{"compound": "Hf2Co", "space_group": "I4/mcm", "method": "PBEsol+DMFT at 600 K with a fixed double counting", "magnetic ions' share of the states at the poorer edge of the gap by DMFT, taken as 0 if there is no gap or a wide band sets it [%]": 0.00, "mean lasting moment of the Co atoms by DMFT [μB]": 0.15}
{"compound": "ZnNi2O4 (zinc nickel oxide)", "space_group": "No. 88", "method": "r2SCAN+U", "net magnetic moment [μB per atom]": 0.29}
{"compound": "Y3AlN2 (yttrium aluminum nitride)", "space_group": "No. 194", "system": "(0001) surface plane", "method": "r2SCAN meta-GGA", "surface energy [J/m²]": 1.58}
{"compound": "NpPuB4 (neptunium plutonium boride)", "space_group": "No. 191", "method": "r2SCAN meta-GGA", "formation energy [eV per atom]": -0.52}
{"compound": "MgGaF5 (magnesium gallium fluoride)", "space_group": "No. 20", "system": "gap: G0W0, wavelength: 157, thickness: 500", "method": "r2SCAN with independent particles and G0W0's gap, where absorption reaches 1 per μm", "remark": "by direct transitions alone, 0.12 eV above the indirect gap", "photon energy at which absorption reaches 1 per μm [eV]": 11.17}
{"compound": "RuP3 (ruthenium phosphide)", "space_group": "No. 2", "method": "HSE06 hybrid DFT", "theoretical band gap [eV]": 1.92}
{"compound": "stannite-type HgCu2SiTe4", "method": "r2SCAN+rVV10", "shear modulus [GPa]": 24, "Young's modulus [GPa]": 63}
{"compound": "chromium gallium carbide MAX phase", "system": "spin-paired calculation", "method": "r2SCAN meta-GGA", "volume [Å³ per atom]": 10.9}